According to GLLB-SC, a two-dimensional (2D) nanosheet of Mo₂SeS₂Te has a calculated E_gap of 2.00 eV.